DFT results

| Compound | Symmetry | Method | Result |
|---|---|---|---|
| ISb2Te | R-3m | r²SCAN+rVV10 | calculated band gap 0.00 eV |
| MgO4S | Cmcm | r²SCAN | ratio of the lattice thermal conductivity in r2SCAN at 300 K in the best direction to that in the worst 1.8; lattice thermal conductivity in r2SCAN at 300 K in the worst direction 7.13 W/(m K); mean width of the phonons, as a share of their frequency, at 300 K by the Boltzmann equation in r2SCAN 1.5 %; lattice thermal conductivity in its best direction at 300 K by the Boltzmann equation in r2SCAN 12.58 W/(m K); free path beyond which half of the heat is carried at 300 K by the Boltzmann equation in r2SCAN 19.3 nm; mean lattice thermal conductivity with one isotope of each element at 300 K by the Boltzmann equation in r2SCAN 9.35 W/(m K) |